DFT results

When ZrBaTe₃ (P6₃/mmc) is calculated with MACE-MPA-0 (machine-learned potential), the ΔHf is -1.21 eV per atom.
We ran GGA-PBEsol on Pt₁₀HfCa (P6/mmm) and found that its ΔHf is -0.40 eV per atom.
We ran PBE+D3(BJ) on Ti₃WS₃Se₅ (Pm) and found that its ΔHf is -0.96 eV per atom.
When IrPdPt₂Si₄ (Pm) is calculated with PET-OMat-S (machine-learned potential), the ΔHf is -0.67 eV per atom.
When ordered K₀.₅Na₀.₅HTe (Pm) is calculated with GGA-PBE, the ΔHf is -0.42 eV per atom.
We ran PBE+D3(BJ) on La₂K₂Sb₂O (Imm2) (remark: doubtful: it includes the strain energy of another functional's geometry) and found that its ΔHf is -1.29 eV per atom.
When FeMg₃F₈ (Cmmm) is calculated with GGA-PBEsol, the ΔHf is -3.08 eV per atom.
When BaSc2HfO6 (P4/mmm) is calculated with GGA-PBEsol, the ΔHf is -2.97 eV per atom.
When ordered AuIn₁.₅Al₀.₅ (Cmmm) is calculated with GGA-PBEsol, the ΔHf is -0.27 eV per atom.
Experimentally, Si2N2O (Cmc21) has a formation enthalpy of -887.5 kJ/mol (sinoite, 298.15 K). When sinoite (Si₂N₂O) is calculated with PW91, the ΔHf is -1.68 eV per atom.
When PdCoGeSi (P4mm) is calculated with LDA, the ΔHf is -0.36 eV per atom.
When Ca₃NF₃ (Pm3̄m) is calculated with PET-MAD-S 1.6 (machine-learned potential), the ΔHf is -3.13 eV per atom.
When BaAl2 (P4/nmm) is calculated with PET-OMAD-S (machine-learned potential), the ΔHf is -0.24 eV per atom.
When RbLiCu2Te2 (P-3m1) is calculated with LAK (remark: doubtful: it includes the strain energy of another functional's geometry), the ΔHf is -0.62 eV per atom.
When In3Ga3AlSb7 (R3m) is calculated with PBE+D3(BJ) (remark: doubtful: it includes the strain energy of another functional's geometry), the ΔHf is -0.05 eV per atom.
When Re₃W (P4/mmm) is calculated with GGA-PBE, the ΔHf is 0.20 eV per atom.
We ran LDA on ZrSnSe4 (P-3m1) (remark: doubtful: it includes the strain energy of another functional's geometry) and found that its ΔHf is -0.84 eV per atom.
We ran revPBE on Pb₆SSe₅ (C2/m) (remark: doubtful: it includes the strain energy of another functional's geometry) and found that its ΔHf is -0.52 eV per atom.
We ran GGA-PBE on Be3InPBi2 (P-6m2) and found that its ΔHf is 0.18 eV per atom.
We ran PET-OMat-S (machine-learned potential) on VTi₆SiC₄ (P6̄m2) and found that its ΔHf is -0.70 eV per atom.
When NiIn3 (Pm-3m) is calculated with PET-OMat-S (machine-learned potential), the ΔHf is 0.21 eV per atom.
We ran GGA-PBE on PbSiSb₂ (P3m1) (remark: doubtful: it includes the strain energy of another functional's geometry) and found that its ΔHf is 0.31 eV per atom.
When gamma-TiH (P4₂/mmc) is calculated with PET-MAD-S 1.6 (machine-learned potential), the ΔHf is -0.40 eV per atom.
When Pb₆OSe₅ (C2/m) is calculated with SevenNet-0 (machine-learned potential), the ΔHf is -0.58 eV per atom.
We ran PET-OMat-S (machine-learned potential) on HfSi₃C₄ (P3m1) and found that its ΔHf is -0.11 eV per atom.
When CoNi4Si10 (Immm) is calculated with PET-OMat-S (machine-learned potential), the ΔHf is -0.39 eV per atom.
We ran PET-OMAD-S (machine-learned potential) on CSi₄ (R3̄m) and found that its ΔHf is 0.25 eV per atom.
When Ni₂PdRuSi₈ (P4/mmm) is calculated with PET-OMat-S (machine-learned potential), the ΔHf is -0.34 eV per atom.
We ran MACE-MPA-0 (machine-learned potential) on orthorhombic PbCsBr₃ and found that its ΔHf is -1.48 eV per atom.
We ran MACE-MPA-0 (machine-learned potential) on MgFeTe2 (P-4m2) (remark: not the ground state) and found that its ΔHf is -0.27 eV per atom.
We ran LDA on NbBiSe₄ (P6̄m2) (remark: doubtful: it includes the strain energy of another functional's geometry) and found that its ΔHf is -0.36 eV per atom.
When Zr2CSe MAX phase (P63/mmc) is calculated with SevenNet-0 (machine-learned potential), the ΔHf is -1.21 eV per atom.